Computed values

tetragonal Er1 Ir2 Si2(1 0 0) surface (space group I4/mmm), slab thickness = 4.0 Å | r2SCAN+SOC | largest spin moment on one atom 2.699 μB | largest orbital moment on one atom, in size 0.960 μB
FeCo3 (space group I4/mmm) | DFT-r2SCAN | computed band gap 0.00 eV
rhombohedral Cr1 N5 Ti4 (space group R-3m), neutral missing Cr atom, 40-atom supercell, referenced to the pure elements | DFT-PBEsol | defect formation energy 1.12 eV
rhombohedral ordered Hg0.75Zn0.25Te (space group R3m), In at the Zn position, 1 out of 4 | DFT (LDA) (remark: doubtful: it includes the strain energy of another functional's geometry) | substitution energy 0.54 eV
tetragonal Co1 Si2 W1 Zr1 (space group I-4m2), Mn at the W position, 1 out of 5 | PBEsol+DMFT | largest lasting moment of a d shell in the paramagnet 2.044 μB | largest instantaneous moment of a d shell 2.564 μB
Rh2AgGa2 (space group P4/mbm), (100) surface, 14.2 Å film | DFT-HSE06 | density of states within about 0.2 eV of the Fermi level 0.301 states/eV per atom
tetragonal Ge1 Mn1 Sr1 (space group P4/nmm) | EV93 | net moment 0.75 μB/atom
rhombohedral Au1 Ba1 O2(10-10) surface (space group R-3m), slab thickness = 10.9 Å | DFT-r2SCAN | computed band gap 0.00 eV
trigonal Be1 Mg1 Se2(11-20) surface (space group P3m1), slab thickness = 5.8 Å | DFT-PBEsol | ionization energy 5.87 eV
rhombohedral Bi1 O6 Pb1 Sc1 Sr1 (space group R3) | DFT-PBEsol | static permittivity 48.0
NaBe4As3 (space group R-3m), neutral As vacancy (8-fold site), 32-atom cell, from the pure elements | MACE-MPA-0 (machine-learned potential) | defect formation energy 1.58 eV
tetragonal Al2 Ca1 Cu2 (space group P4/nmm) | DFT-r2SCAN | density of states within about 0.4 eV of the Fermi level 0.437 states/eV per atom